Calculated properties

the reaction Cu(hfac)(vtms)(g) + 1/2 H2(g) → Cu(s) + Hhfac(g) + vtms(g) (Hhfac: hexafluoroacetylacetone (enol), hfac: hexafluoroacetylacetonate, vtms: vinyltrimethylsilane, SiC5H12) was studied in ωB97M-V with measured sublimation enthalpies (remark: this method missed its lab check), where its reaction enthalpy at 298 K equals -0.02 eV.
An O atom (bonded to 5 In; 3.68 Å from the defect) at an O vacancy (charge +2; the missing O was bonded to 2 In and 2 Ga; nearest metals Ga at 2.0 Å, Ga at 2.1 Å, In at 2.4 Å, In at 2.5 Å and Ga at 3.2 Å) in amorphous In-Ga-O with In:Ga = 1:1 was studied in r2SCAN (remark: such values missed their lab check; a learned potential made the glass), where its quadrupole coupling C_Q of ¹⁷O equals 2.37 MHz and its field-gradient asymmetry η equals 0.61.
Experiment gives InP (F-43m) a defect level above the valence band of 0.7 eV (for Fe, deep acceptor). Within r2SCAN, a Fe_{In} center in indium phosphide (most stable geometry for each charge state) is found to have a transition level above valence band (0/-1) of 0.71 eV, a pressure coefficient of the transition level's height above the valence band (0/-1) of -2 meV/GPa and a pressure coefficient of the transition level's depth below the conduction band (0/-1) of 88 meV/GPa.
missing O atom near the interface of an Al2SiO5 film on GaN(0001) (3.0 Å into the amorphous Al2SiO5 from interface 1, the Ga face, (0001), of GaN against Al2SiO5, total charge 0, reaction: the O vacancy + H2 → 2 H on its cations) was studied in HISS (remark: one path at one site in one model; may include a change elsewhere in the stack; not checked against measurements), where its forward barrier equals 0.82 eV, its reverse barrier equals 1.49 eV and its reaction energy (final less initial state) equals -0.67 eV.